DFT results

Formula, Space group, Theory, Mean atoms-in-molecules (AIM) basin volume for Ca [Å³], Mean atoms-in-molecules (AIM) basin volume for Ag [Å³], Mean atoms-in-molecules (AIM) basin volume for In [Å³]
In2AgCa3, Cmmm, r²SCAN, 15.4, 36.6, 40.0